Simulation summary

compound  space group  functional  result
AlNbO4  P2/c  MACE-MPA-0 (machine-learned potential)  VRH shear modulus G 75.84 GPa; E_VRH 200.6 GPa; ν_VRH 0.322; longitudinal sound velocity v_l (polycrystalline) 7.718 km s⁻¹; transverse wave speed c_T in a polycrystalline solid 3.952 km s⁻¹; θ_D from the mean sound velocity 602.3 K
SrNiBr6  R-3  r²SCAN  VRH shear modulus G 7.26 GPa; E_VRH 19.98 GPa; c11 38.74 GPa; c12 19.10 GPa; c13 20.79 GPa